Calculated properties

At the r2SCAN meta-GGA level, AlB2-type calcium disilicide shows a net magnetic moment of 0.00 μB/atom.